{"formula": "gaseous NbPhF4", "case": "name: tetrafluoro(phenyl)niobium", "xc": "ωB97M-V without VV10//ωB97X-D3(BJ)", "remark": "not checked against measurements", "mean static electronic polarizability [Å³]": 17.0}
{"formula": "gaseous Pt(C2Me2)(CO)2", "case": "name: (2-butyne)dicarbonylplatinum", "xc": "ωB97M-V without VV10//ωB97X-D3(BJ)", "remark": "not checked against measurements", "mean static electronic polarizability [Å³]": 17.1}
{"formula": "gaseous ScH(tBu)2", "case": "name: bis(tert-butyl)hydridoscandium", "xc": "ωB97M-V without VV10//ωB97X-D3(BJ)", "remark": "not checked against measurements", "mean static electronic polarizability [Å³]": 21.8}
{"formula": "gaseous La(NEtMe)2(OH)", "case": "name: bis(ethylmethylamido)(hydroxo)lanthanum", "xc": "ωB97M-V without VV10//ωB97X-D3(BJ)", "remark": "not checked against measurements", "mean static electronic polarizability [Å³]": 22.1}
{"formula": "gaseous MnCp(CO)(NH3)", "case": "name: ammine(carbonyl)(cyclopentadienyl)manganese", "xc": "ωB97M-V without VV10//ωB97X-D3(BJ)", "remark": "not checked against measurements; a ground state's spin is unsure", "mean static electronic polarizability [Å³]": 16.4}
{"formula": "gaseous BMe2(OPh)", "case": "name: dimethyl(phenoxy)borane", "xc": "ωB97M-V without VV10//ωB97X-D3(BJ)", "remark": "not checked against measurements", "mean static electronic polarizability [Å³]": 16.6}
{"formula": "gaseous Hf(NHMe)(NMe2)3", "case": "name: tris(dimethylamido)(methylamido)hafnium", "xc": "ωB97M-V without VV10//ωB97X-D3(BJ)", "remark": "not checked against measurements", "mean static electronic polarizability [Å³]": 25.3}
{"formula": "gaseous CoCp(NMe3)", "case": "name: (cyclopentadienyl)(trimethylamine)cobalt", "xc": "ωB97M-V without VV10//ωB97X-D3(BJ)", "remark": "not checked against measurements", "mean static electronic polarizability [Å³]": 18.9}